DFT results

- tetragonal Pt3Fe (space group P4/mmm, no. 123), Zn_Pt center (site 2 of 2), site fraction 1/24: r2SCAN length of lattice vector a 3.909 Å, unit-cell edge length c 3.821 Å, ⟨dNN⟩ (dopant site, 12-fold coordination) 2.727 Å, ΔV/V (per-atom volumes) -0.343 %